1. barium bismuth oxide (BaBi2O6) (P-31m, trigonal): r2SCAN, of the electrons alone, at long wavelengths refractive index 1.996, optical birefringence 0.282
2. zinc nickel oxide (ZnNi9O10) (P-1, triclinic): HSE06, of the electrons alone, at long wavelengths refractive index 2.239, optical birefringence 0.005